Computed values

PBE0 predicts that monoclinic CuF2 (P21/c) (remark: in its own antiferromagnetic order) has a magnetization M of 0.00 μ_B/atom.